First-principles data

According to r2SCAN + SOC, hexagonal CoRu3 [P-6m2] has a μ₀M_spin of 0.39 T.